Simulation summary

- AlO(OH) (space group Pmn21): r2SCAN+rVV10 net spin moment 0.00 μB per atom
- hexagonal WSe2 (tungsten diselenide) (space group P-62c): optB86b-vdW net spin moment 0.00 μB per atom
- tetragonal SmPdSb2 (space group P4/nmm): r2SCAN (remark: 4f moments left out) net spin moment 0.00 μB per atom
- orthorhombic SmNiGe (space group Pnma): r2SCAN (remark: 4f moments left out) net spin moment 0.00 μB per atom
- rhombohedral RaCu (space group R-3m): r2SCAN+rVV10 net spin moment 0.00 μB per atom
- monoclinic Cs2Rb6Sb2O9 (space group C2/m): r2SCAN net spin moment 0.00 μB per atom
- orthorhombic Ba3Rh7B6 (space group F222): r2SCAN net spin moment 0.00 μB per atom
- LiLaNH (space group P3m1): r2SCAN net spin moment 0.00 μB per atom
- orthorhombic CrMoO6 (space group Imm2): r2SCAN+U net spin moment 0.00 μB per atom
- hexagonal KLi5Nb6O12 (space group P-6m2): r2SCAN net spin moment 0.00 μB per atom
- cubic YPdPb (space group F-43m): r2SCAN+rVV10 net spin moment 0.00 μB per atom
- tetragonal Rb2MgCl4 (space group I4/mmm): r2SCAN net spin moment 0.00 μB per atom
- rhombohedral PbCuI3 (space group R3m): r2SCAN+rVV10 net spin moment 0.00 μB per atom
- NdTmSiO5 (space group P21/c): r2SCAN (remark: 4f moments left out) net spin moment 0.00 μB per atom
- trigonal PbCu2GeS4 (space group P3121): r2SCAN+rVV10 net spin moment 0.00 μB per atom
- tetragonal SrLa2Cu2O6 (space group I4/mmm): r2SCAN net spin moment 0.00 μB per atom
- rhombohedral ThHfN2 (space group R-3m): r2SCAN net spin moment 0.00 μB per atom
- NiTh2N3 (space group Immm): r2SCAN (remark: the magnetic order is undecided) net spin moment 0.00 μB per atom
- RbBeBO3 (space group P-6): r2SCAN net spin moment 0.00 μB per atom
- orthorhombic LaWN3 (lanthanum tungsten nitride) (space group Pna21): r2SCAN+rVV10 net spin moment 0.00 μB per atom
- YPd2P2 (space group I4/mmm): PBE net spin moment 0.00 μB per atom
- cubic Ca2Ir (space group Fm-3m): PBE net spin moment 0.00 μB per atom
- cubic Pa3PbB (space group Pm-3m): r2SCAN+rVV10 (remark: the magnetic order is undecided) net spin moment 0.15 μB per atom
- tetragonal ThSiS (space group I4/mmm): r2SCAN+rVV10 net spin moment 0.00 μB per atom
- trigonal SnNbS2 (space group P3m1): r2SCAN net spin moment 0.01 μB per atom
- orthorhombic Ba3TiTe5 (space group Imm2): r2SCAN+rVV10 (remark: the magnetic order is undecided) net spin moment 0.08 μB per atom
- trigonal MgBe2N2 (space group P-3m1): HSE06+D3 net spin moment 0.00 μB per atom
- orthorhombic BaCaSiSeS3 (space group Pnma): r2SCAN net spin moment 0.00 μB per atom
- monoclinic K2ThC6 (space group C2/c): r2SCAN+rVV10 net spin moment 0.00 μB per atom
- trigonal TbAl2Si2 (space group P-3m1): r2SCAN (remark: 4f moments left out) net spin moment 0.00 μB per atom
- Gd3Ni (space group Cmcm): r2SCAN net spin moment 5.99 μB per atom
- tetragonal Mg2Zr (space group I4/mmm): r2SCAN (remark: the magnetic order is undecided) net spin moment 0.00 μB per atom